Calculated properties

orthorhombic Zr-Rh compound ZrRh (Cmmm)
functional: LDA
electronic DOS in a window of about ±0.4 eV centered on the Fermi energy: 0.887 states/eV per atom

trigonal Ti-Hf-Al compound Ti6HfAl (P-3m1), 2 + 2 superlattice
functional: r2SCAN
electronic DOS in a window of about ±0.4 eV centered on the Fermi energy: 1.016 states/eV per atom

rhombohedral NbSeS (R3m), 4 + 4 superlattice
functional: r2SCAN+D3(BJ)
electronic DOS in a window of about ±0.4 eV centered on the Fermi energy: 0.704 states/eV per atom
G_VRH: 28.31 GPa
VRH-averaged elastic modulus E: 71.47 GPa
elastic stiffness c11: 170.5 GPa
elastic stiffness c12: 60.36 GPa
elastic stiffness c13: 9.05 GPa

TaIr (P4/mmm)
functional: SOGGA
electronic DOS in a window of about ±0.4 eV centered on the Fermi energy: 0.729 states/eV per atom
highest Gamma-point phonon wavenumber of the calculated cell: 184.5 cm⁻¹

rock-salt ZrN (Fm-3m)
functional: mBEEF
electronic DOS in a window of about ±0.4 eV centered on the Fermi energy: 0.319 states/eV per atom

rhombohedral LiSmTe2 (lithium samarium telluride) (R-3m)
functional: PBEsol
electronic DOS in a window of about ±0.4 eV centered on the Fermi energy: 2.102 states/eV per atom
DOS spin polarization near E_F: 86.82 %
largest atomic spin magnetic moment: 5.292 μB

Ni3Pt (I4/mmm)
functional: PBEsol
electronic DOS in a window of about ±0.4 eV centered on the Fermi energy: 1.499 states/eV per atom
DOS spin polarization near E_F: -48.78 %
largest atomic spin magnetic moment: 0.664 μB
m_L (most magnetic element): 0.025 μB

trigonal NbHfSeSTe2 (P3m1), 1 + 1 superlattice
functional: LDA
electronic DOS in a window of about ±0.4 eV centered on the Fermi energy: 0.500 states/eV per atom

rhombohedral Cu3Ni3C2 (copper nickel carbide) (R-3), 2 + 2 superlattice
functional: TM
remark: doubtful: the average over energy may be far from the value at the Fermi level itself, and can even change the other way
electronic DOS in a window of about ±0.4 eV centered on the Fermi energy: 0.432 states/eV per atom

CoSi (C2/m)
functional: PBEsol
electronic DOS in a window of about ±0.4 eV centered on the Fermi energy: 0.560 states/eV per atom

Ni2B (I4/mcm)
functional: PBEsol
electronic DOS in a window of about ±0.4 eV centered on the Fermi energy: 0.648 states/eV per atom

tetragonal Hf-Ru-Ir compound Hf3Ru2Ir (P4/mmm)
functional: r2SCAN+rVV10
electronic DOS in a window of about ±0.4 eV centered on the Fermi energy: 0.531 states/eV per atom

tetragonal Fe-Co-Ni-W compound Fe2CoNi4W (P4/mmm), 1 + 1 superlattice
functional: HSE12s
electronic DOS in a window of about ±0.4 eV centered on the Fermi energy: 0.481 states/eV per atom
DOS spin polarization near E_F: 3.00 %
largest atomic spin magnetic moment: 3.593 μB

tetragonal V-Zn-Al-Ga compound VZnAlGa (I-4m2), 3 + 3 superlattice
functional: PBEsol
electronic DOS in a window of about ±0.4 eV centered on the Fermi energy: 0.575 states/eV per atom

monoclinic BiBaO3 (C2/m)
functional: PBEsol
electronic DOS in a window of about ±0.4 eV centered on the Fermi energy: 0.085 states/eV per atom

Mn2FeIr2CoAlGa (Pmm2), 1 + 1 superlattice
functional: LDA
remark: doubtful: the cells may differ in a second way, such as a distortion that only some of them made, so their differences needn't come from the stated change
electronic DOS in a window of about ±0.4 eV centered on the Fermi energy: 0.784 states/eV per atom
DOS spin polarization near E_F: 68.36 %

tetragonal Cd-Hf-Al-Pd compound Cd2HfAlPd4 (P4/mmm), 1 + 1 superlattice
functional: r2SCAN
electronic DOS in a window of about ±0.4 eV centered on the Fermi energy: 0.430 states/eV per atom

orthorhombic Zr-Ta-Sn compound ZrTa3Sn2 (Fmm2)
functional: r2SCAN
electronic DOS in a window of about ±0.4 eV centered on the Fermi energy: 0.629 states/eV per atom

cubic Cd-Al-Pd compound CdAlPd2 (Fm-3m)
functional: MS-B86bl
electronic DOS in a window of about ±0.4 eV centered on the Fermi energy: 0.369 states/eV per atom

rhombohedral Pt-Mg-Ag compound Pt2Mg3Ag3 (R-3m), 2 + 2 superlattice
functional: r2SCAN
remark: doubtful
electronic DOS in a window of about ±0.4 eV centered on the Fermi energy: 0.317 states/eV per atom

orthorhombic FeCoZnSi (iron cobalt zinc silicide) (Pmma), 2 + 2 superlattice
functional: PBEsol
electronic DOS in a window of about ±0.4 eV centered on the Fermi energy: 0.748 states/eV per atom
DOS spin polarization near E_F: -26.27 %
largest atomic spin magnetic moment: 0.483 μB

hcp Y (P63/mmc)
functional: optB88-vdW
electronic DOS in a window of about ±0.4 eV centered on the Fermi energy: 1.720 states/eV per atom

tetragonal Co2HfGe2 (cobalt hafnium germanide) (I4/mmm)
functional: r2SCAN
electronic DOS in a window of about ±0.4 eV centered on the Fermi energy: 0.585 states/eV per atom

cubic Pd2Si (palladium silicide) (Fm-3m)
functional: rMGGAC
electronic DOS in a window of about ±0.4 eV centered on the Fermi energy: 0.476 states/eV per atom

monoclinic Pd2IrFeLa2Sb4 (P21/m), 2 + 2 superlattice
functional: r2SCAN
remark: doubtful: the k-mesh, or the interpolation on it, may be too coarse
electronic DOS in a window of about ±0.4 eV centered on the Fermi energy: 0.541 states/eV per atom

cubic Ti-Ta-Nb-Co compound TiTaNbCo (F-43m)
functional: PBEsol
electronic DOS in a window of about ±0.4 eV centered on the Fermi energy: 0.967 states/eV per atom

orthorhombic Nb-Ag compound Nb5Ag (Cmmm)
functional: r2SCAN
electronic DOS in a window of about ±0.4 eV centered on the Fermi energy: 0.934 states/eV per atom

tetragonal Ir-Pt-Ni compound Ir2PtNi (I-4m2)
functional: r2SCAN+rVV10
electronic DOS in a window of about ±0.4 eV centered on the Fermi energy: 1.080 states/eV per atom

orthorhombic ordered Sr1.5Ca1.5Zn (Pmmm), 1 + 1 superlattice
functional: BEEF-vdW
electronic DOS in a window of about ±0.4 eV centered on the Fermi energy: 0.997 states/eV per atom

monoclinic NiCoPdPt3Ge6 (Pm)
functional: LDA
electronic DOS in a window of about ±0.4 eV centered on the Fermi energy: 0.244 states/eV per atom

tetragonal Ta-Zn-Tl compound TaZn2Tl (P4/mmm)
functional: MGGAC
electronic DOS in a window of about ±0.4 eV centered on the Fermi energy: 0.258 states/eV per atom

orthorhombic Y-Ru-Pd compound YRuPd (Imma)
functional: PBEsol+SOC
electronic DOS in a window of about ±0.4 eV centered on the Fermi energy: 0.714 states/eV per atom